DFT results

Formula & System & Functional & Remark & TS bond length of the new N-H bond [Å] & Saddle-point distance R(Ga···H) of the bond broken in the reaction [Å] & Saddle-point distance R(Ga···N) of the bond broken in the reaction [Å] & Lower limit of the transition-state imaginary vibrational frequency [1/cm] \\
\hline
otherwise H-covered Al0.5Ga0.5N(0001) & reaction NH2* + H* → NH3(g) (recombinative desorption) at two neighbouring top atoms (Ga-NH2 and Ga-H), H on three of every four top atoms, 1.02 nm² cell & r2SCAN+rVV10 & one random arrangement of the alloy; the surface rearranged as it relaxed & 1.43 & 1.80 & 1.92 & 1175 \\